When Fr$_{2}$LiH$_{3}$ in Cmcm is calculated with r²SCAN+rVV10, the Bader partial charge averaged over Fr sites is 0.75 e, the Bader partial charge averaged over Li sites is 0.87 e and the Bader partial charge averaged over H sites is -0.79 e.

We ran DFT-r2SCAN on the 193Ir Mössbauer spectrum of Mg$_{8}$Ir$_{2}$Zn in C2/m and found that its isomer shift (IS) at the Ir site relative to Ir metal is 0.48 mm/s.

We ran r²SCAN+U on Mn2AmCmO6 in Pmn21 and found that its local magnetic moment on Mn is -3.33 μ_B, its local magnetic moment on Am is 5.39 μ_B and its site-projected magnetic moment of curium is 6.39 μ_B.

We ran DFT-r2SCAN on Zn$_{2}$Ga$_{8}$Al$_{3}$ in Cmmm and found that its unscreened free-carrier plasma energy ħω_p is 7.73 eV, its lowest bare plasma energy over all polarisations is 7.50 eV, its first (lowest) plasmon energy is 13.85 eV, its plasmonic figure of merit −ε′/ε″ at 633 nm is 1.5, its solar-weighted absorptance of an optically thick sample is 15 % and its T$_{vis}$ of a 10 nm film is 10 %.

We ran r²SCAN+rVV10 on NaTlNpS$_{3}$ in P2$_{1}$/m and found that its Np–S nearest-neighbor distance is 2.61 angstrom, its Na–S nearest-neighbor distance is 2.84 angstrom and its Tl–S nearest-neighbor distance is 2.99 angstrom.

We ran DFT-HSE06 on magnesium metaphosphate in C2/c and found that its calculated band gap E$_{g}$ is 7.74 eV.

When CaSb2P in P4mm is calculated with r²SCAN+rVV10, the Bader partial charge averaged over Ca sites is 1.45 e, the Bader partial charge averaged over Sb sites is -0.08 e and the Bader partial charge averaged over P sites is -1.29 e.

When Rb2PbTe2 in P21/c is calculated with r²SCAN+rVV10, the volume per atom is 45.0 Å3/atom.

When LaPd$_{3}$P in Aea2 is calculated with DFT-r2SCAN, the Bader partial charge averaged over La sites is 1.68 e, the Bader partial charge averaged over Pd sites is -0.44 e and the Bader partial charge averaged over P sites is -0.38 e.

When AgIn$_{2}$SbO$_{6}$ in R3 is calculated with DFT-r2SCAN, the number of electrons in occupied 4d states per Ag atom is 9.9, the DOS-weighted average of E − E$_{VBM}$ over occupied Ag 4d states is -1.33 eV, the number of electrons in occupied 5s states per In atom is 0.6, the DOS-weighted average of E − E$_{VBM}$ over occupied In 5s states is -5.89 eV, the number of electrons in occupied 5p states per In atom is 0.7 and the DOS-weighted average of E − E$_{VBM}$ over occupied In 5p states is -4.15 eV.

When CsRb$_{2}$NpCl$_{6}$ in P2$_{1}$/c is calculated with r²SCAN+U, the Np–Cl nearest-neighbor distance is 2.75 angstrom, the Rb–Cl nearest-neighbor distance is 3.28 angstrom and the Cs–Cl nearest-neighbor distance is 3.34 angstrom.

When ordered MoAs$_{0.5}$P$_{0.5}$ in Imm2 is calculated with DFT-r2SCAN, the shear modulus is 105 GPa, the tensile modulus is 271 GPa, the Poisson ratio is 0.29, the ρ$_{calc}$ is 8.07 g/cm^3, the bulk modulus B is 210 GPa and the Ranganathan–Ostoja-Starzewski anisotropy index is 0.50.

We ran DFT-r2SCAN on SrMg$_{3}$GeN$_{4}$ in Cm and found that its volume per atom is 13.1 Å3/atom.

We ran DFT-r2SCAN on Y2Ir3PdGe4 in P-4m2 and found that its bandwidth of hyperbolic dispersion is 0.00 eV and its average interband dielectric loss factor ε″ over the 800–2500 nm band is 42.

We ran r²SCAN+U+rVV10 on vanadium(III) bromide in P$\bar{1}$ and found that its 44 component of the elastic stiffness tensor in Voigt notation is 6.2 GPa, its 55 component of the elastic stiffness tensor in Voigt notation is 6.1 GPa, its 66 component of the elastic stiffness tensor in Voigt notation is 20.1 GPa, its 14 component of the elastic stiffness tensor in Voigt notation is 0.4 GPa, its 15 component of the elastic stiffness tensor in Voigt notation is -1.4 GPa and its 16 component of the elastic stiffness tensor in Voigt notation is -1.6 GPa.

We ran DFT-r2SCAN on Sc2Rh5AlB2 in P4/mbm and found that its ρ × λ (worst axis) is 40.9 ×10⁻¹⁶ Ω m².